With r2SCAN+U, we obtain for SrFeF$_4$ in I4/mcm, tetragonal a magnetization M of 0.0 μB per atom.

With r2SCAN+U+rVV10, we obtain for Fe$_2$(NH$_3$)$_{10}$OCl$_4$·8NH$_3$ in P$\bar{1}$, triclinic a magnetization M of 0.0 μB per atom.

With r2SCAN+U, we obtain for SrCuF4 in Cmc21 a magnetization M of 0.0 μB per atom.

With DFT (r2SCAN), we obtain for Fe$_2$Pd$_4$Au$_3$ in C2/m, monoclinic a magnetization M of 0.8 μB per atom.

With r2SCAN+U, we obtain for V4OF11 in P1 a magnetization M of 0.4 μB per atom.

With r2SCAN+rVV10, we obtain for K₂PbNpSe₄ in P2/m a magnetization M of 0.0 μB per atom.

With DFT (r2SCAN), we obtain for Ca$_2$NiH$_6$ in Fm$\bar{3}$m, cubic a magnetization M of 0.0 μB per atom.

Calculations on U3Ni4P4 in Immm with DFT (r2SCAN) yield a magnetization M of 0.0 μB per atom.

With DFT (r2SCAN), we obtain for CrMn$_2$Fe$_6$ in C2/m, monoclinic a magnetization M of 2.1 μB per atom.

With DFT (r2SCAN), we obtain for Rb$_4$OsO$_4$ in C2/m, monoclinic a magnetization M of 0.0 μB per atom.

Calculations on Fr$_2$PdF$_5$ in P4/mmm, tetragonal with DFT (r2SCAN) yield a magnetization M of 0.0 μB per atom.

Calculations on SrCu(TeO$_3$)$_2$ in C2/c, monoclinic with DFT (r2SCAN) yield a magnetization M of 0.0 μB per atom.

With r2SCAN+rVV10, we obtain for Rb4HgPu3S8 in R-3m a magnetization M of 0.9 μB per atom.

Calculations on NiV$_2$Se$_4$ in P$\bar{3}$m1, trigonal with r2SCAN+rVV10 yield a magnetization M of 0.0 μB per atom.

Calculations on Ce$_2$S$_5$ in P4$_2$/nmc, tetragonal with DFT (r2SCAN) yield a magnetization M of 0.0 μB per atom.

With DFT (r2SCAN), we obtain for ZrTi$_2$Se$_4$ in C2/m, monoclinic a magnetization M of 0.3 μB per atom.